Calculated properties

| Formula | Case | Theory | Remark | Result |
|---|---|---|---|---|
| sigma-9 (114)[1-10] symmetric tilt grain boundary in bcc Mo containing Al | one solute atom per 0.84 nm² | RPBE | only its sign in r2SCAN was checked against measurements | Rice-Wang change in work of separation per solute atom, solute left in its as-cleaved position (negative if embrittling) -0.66 eV |
| Mg at the Σ5 (001) twist grain boundary in fcc Cu | one solute atom per 0.64 nm² | RPBE | only its sign in r2SCAN was checked against measurements | free-surface minus interface segregation energy per solute atom (Rice-Wang, negative = embrittling), with the most stable site on either fracture surface -0.11 eV |